r2SCAN predicts that an O atom (neighbours Ga at 1.85 Å (which has 4 O), Ga at 1.88 Å (5 O), In at 2.27 Å (4 O); 2.61 Å from the defect) at an O vacancy (charge +1; the missing O was bonded to 2 In, 1 Ga and 1 Zn; nearest metals In at 2.0 Å, Zn at 2.2 Å, Ga at 2.3 Å, In at 2.8 Å and Zn at 3.2 Å) in amorphous InGaZnO4 (remark: not checked against measurements; a learned potential made the glass; it may ionize in a larger cell; this form is never the stable one in HSE06) has an isotropic hyperfine interaction constant of the ¹⁷O nucleus of -78.8 MHz, a principal ¹⁷O hyperfine coupling constant of smallest magnitude of -72.7 MHz, a principal ¹⁷O hyperfine coupling constant of intermediate magnitude of -73.0 MHz and a largest-magnitude principal value of the ¹⁷O hyperfine tensor of -90.5 MHz.